HSE06 on r²SCAN geometries gives an O atom (bonded to 2 Ga and 1 Zn; 2.65 Å from the defect) at an O vacancy with one H 4.1 Å away (charge -1; as H on metal; the missing O was bonded to 2 Ga and 1 Zn; the metals nearest to the vacant site are Zn at 1.3 Å, Ga at 1.4 Å, Ga at 2.5 Å, Ga at 3.3 Å and Ga at 3.7 Å) in Ga-Zn-O in the amorphous phase (Ga:Zn at. ratio 2:1) (remark: such values missed their lab check; a learned potential made the glass; metals trap two of the electrons; includes a lasting rearrangement of the glass) a nuclear quadrupole coupling constant C_Q of ¹⁷O of 5.43 MHz.
rev-vdW-DF2 gives a single Zn-for-Ti substitution 1.0 Å deep in the Si-terminated C49-TiSi$_{2}$(021) slab (axes a < c < b, Zn relaxes off the site) (remark: this method missed its lab check on pure metals; the real surface would probably be partly covered by its own adatoms) a formation energy of substitutional Zn on the Ti site (referenced to the elemental solids) of 2.13 eV.
DD-PBE0 on HSE06 geometries predicts that N on P's site next to Si on Ga's site in zinc-blende GaP in F-43m (charge 0, spin 1/2, about Cs symmetry, nucleus: Ga with 4 P at 2.35 to 2.42 Å, 4.08 Å from the atom with the most spin) (remark: probably depends on the cell's size) has a site spin magnetisation (Voronoi-cell integration) of 0.013 electrons.
r²SCAN+rVV10 on rescaled r²SCAN geometries gives the bound P–vacancy pair, with the vacancy on the C site, in WC in P$\bar{6}$m2 (P next to 6 W and 8 C, including the vacancy's formation, P taken from P2 gas, removed C referred to the pure element) (remark: not checked against measurements) an energy of solution ΔE$_{sol}$ (ZPE not included) of -0.01 eV and a dissolution energy with r2SCAN zero-point correction of 0.06 eV.
r²SCAN+rVV10 predicts that the reaction Sn-O + H2 → Sn-H + H-O of one molecule with one Sn-O bond in non-crystalline SnO$_{2}$ (at one 2.05 Å bond picked for a low transition state, with the attacked Sn bonded to 5 O, and the leaving O to 3 Sn at angles of 102° and 131° to the bond, with the molecule beside it, before it reacts) (remark: a learned potential made the glass; other bonds change too) has a Bader charge on the attacked Sn atom of 2.51 e, an AIM charge on the departing oxygen atom of -1.26 e, a Bader charge of the molecule-derived attacking H of -0.13 e and a partial charge (Bader) on the transferred H of 0.16 e.
ωB97X-D3(BJ) gives the vapor-phase ligand metathesis of TaHBr$_{4}$ with AlH$_{3}$ giving TaH$_{2}$Br$_{3}$ and AlH$_{2}$Br an entropy of reaction at 298 K and 1 bar of 20.1 J/(mol K) and a reaction zero-point energy change ΔE$_{ZPE}$ of 5.8 kJ/mol.
r²SCAN+rVV10 predicts that the reaction Sn-O-H* + InMe3 → Sn-O-InMe2* + CH4 (next cycle's ligand exchange; following O-H* + SnCl4 → O-SnCl3* + HCl and then O-SnCl3* + H2O → O-SnCl2(OH)* + HCl and then O-SnCl2(OH)* + H2O → O-SnCl(OH)2* + HCl and then O-SnCl(OH)2* + H2O → O-Sn(OH)3* + HCl; the grafted Sn is bonded to one O and one OH of the surface) on α-cristobalite SiO$_{2}$(101) slab with 4.9 single Si–OH groups per square nanometer of surface (1.63 nm² cell) (remark: not checked against measurements; other bonds change too; the starting surface has a lower form) has a reaction energy from separated reactants to separated products of -1.79 eV, an energy change on going from infinitely separated reactants to surface-bound products, before any desorb of -1.93 eV and a desorption energy E$_{des}$ of the gaseous product of 0.14 eV.
PBE0-D3(BJ)//ωB97X-D3(BJ) gives the gas-phase dissociative electron attachment e⁻ + NbCl4(NHtBu) → NbCl4⁻ + NHtBu (remark: not checked against measurements) a thermochemical threshold at 0 K of 0.05 eV.
r²SCAN on HSE06 geometries predicts that a Sc$_{Hf}$-Zr$_{Hf}$ pair in m-HfO$_{2}$ (charge 0, spin 1/2, about C1 symmetry, nucleus: Sc with 7 O at 2.06 to 2.33 Å, part of the defect, 2.19 Å from the atom with the most spin) (remark: not checked against measurements) has an eQV_zz/h at the ⁴⁵Sc nucleus of -11.4 MHz.
binary-encounter-Bethe (BEB) theory on G0W0 levels//ωB97X-D3(BJ) predicts that gaseous MgCp(OSiMe3) (name: (cyclopentadienyl)(trimethylsiloxo)magnesium) (remark: this method missed its lab check) has a maximum total ionisation cross section by electron impact of 29.3 Å².
transition-state theory on r²SCAN+rVV10 gives the reaction O-H* + ZnEt2 → O-ZnEt* + C2H6 (first ligand exchange) on hydroxylated m-ZrO$_{2}$($\bar{1}$11) with 4.5 bridging OH per nm² (1.33 nm² cell) (remark: this method missed its lab check on barriers; a higher saddle may lie on the way; a lower path may exist) a base-10 log of the elementary-step rate constant, in s⁻¹, from the adsorbed initial state at 100 °C of -2.0, a base-10 log of the elementary-step rate constant, in s⁻¹, from the adsorbed initial state at 200 °C of 1.0, a base-10 log of the elementary-step rate constant, in s⁻¹, from the adsorbed initial state at 300 °C of 3.0 and a base-10 log of the elementary-step rate constant, in s⁻¹, from the adsorbed initial state at 400 °C of 4.4.
B3LYP-D4/C-PCM gives the first transition state for cleavage of the In–O bond in the In$_{2}$O$_{3}$ cluster model In(OH)$_{2}$(H$_{2}$O)-OIn(OH)$_{2}$(H$_{2}$O) by HF$_{2}$⁻ in aqueous solution (3 further explicit waters, etchant at 1 mol/L, a path on which the metal first binds the new group; at this point: In-F forms and In-O breaks) an In-O bond distance (bond to the leaving group) of 2.139 Å, a modulus of the imaginary frequency ω$_{i}$ of 116 cm^-1, an In···F distance for the bond being formed of 2.584 Å and an attack angle relative to the bond to the leaving group of 80 degrees.